Calculations on ReNa₂I₆ [P3̄1m] with r2SCAN+rVV10 (remark: not the ground state) yield a theoretical energy band gap of 1.31 eV.